Task: estimate the r2SCAN+U result for orthorhombic Ba6Mn5O16 (Cmce, No. 64).
Answer: bulk over shear modulus 2.05, longitudinal sound speed 5.28 km/s, transverse sound speed 2.87 km/s, mean sound speed 3.20 km/s, Debye temperature 396 K and minimum lattice thermal conductivity 1.1 W/(m K)